PBEsol predicts that SrPbHf2O6 in No. 123 (on the lattice of SrPbTi2O6) has a calculated direct gap Eg,dir of 3.657 eV.

PBEsol predicts that Ba3In2O6 in I4/mmm has a calculated direct gap Eg,dir of 1.507 eV.

r2SCAN+rVV10 gives ordered Ge0.75Si0.25 in No. 12 a calculated direct gap Eg,dir of 0.266 eV.

PBEsol gives MgVAsO6 in No. 8 (+1.5% uniaxial strain along [001]) a calculated direct gap Eg,dir of 2.226 eV.